Tc3CrCu3YO12 (R-3) by r²SCAN+U+rVV10 -> E_f -1.84 eV/atom
As6F6 (R-3m) by r²SCAN+rVV10 -> E_f -1.26 eV/atom